Formula	Symmetry	Case	Theory	Remark	Result
Al1 Ca1 Mg1(10-10) slab	P-62m	20.3 Å thick film	r²SCAN	doubtful	density of states within about 0.2 eV of the Fermi level 0.581 states/eV per atom
C2 P1 Sb1 Ti4(11-20) slab	P-6m2	7.9 Å thick film	HSE	-	density of states within about 0.2 eV of the Fermi level 0.302 states/eV per atom
Pt2Pd2Ni5	C2/m	-	GGA-PBEsol	-	density of states within about 0.2 eV of the Fermi level 1.576 states/eV per atom; spin polarisation near the Fermi level -65.26 %; largest spin moment on one atom 0.800 μB
Bi1 Ge1 Pd1(100) slab	C2/m	13.1 Å thick film	r²SCAN	-	density of states within about 0.2 eV of the Fermi level 0.370 states/eV per atom
Al3 Co2 Pd1 Zr3(10-10) slab	P-62m	12.0 Å thick film	LDA	-	density of states within about 0.2 eV of the Fermi level 0.816 states/eV per atom
SnAs	-	(100) film, about 8 Å thick	GGA-PBEsol	-	density of states within about 0.2 eV of the Fermi level 0.588 states/eV per atom
Cu2 In1 S1 Se2(010) slab	Cc	17.6 Å thick film	HSE12s	-	density of states within about 0.2 eV of the Fermi level 0.445 states/eV per atom
Ag1 Ni1 Ti1(110) slab	I4mm	11.2 Å thick film	HSE	-	density of states within about 0.2 eV of the Fermi level 0.424 states/eV per atom
L12 Pt3Sn	Pm-3m	(111) surface, 4.6 Å film	r2SCAN+SOC	-	density of states within about 0.2 eV of the Fermi level 0.998 states/eV per atom
Cs2 Ni1 Rh2 S4	-	(110) film, ≈8-Å-thick layer with the outermost S substituted by Te, indices in the ordered crystal's lattice basis	BEEF-vdW	-	density of states within about 0.2 eV of the Fermi level 0.770 states/eV per atom; spin polarisation near the Fermi level 6.88 %; largest spin moment on one atom 0.509 μB
Al4 Pt2 Ru1(10-11) slab	R-3m	10.8 Å thick film	HSE	-	density of states within about 0.2 eV of the Fermi level 0.314 states/eV per atom
Cu1 Ge1 Si1 Ti1(100) slab	P4/nmm	9.0 Å thick film	r²SCAN	-	density of states within about 0.2 eV of the Fermi level 0.627 states/eV per atom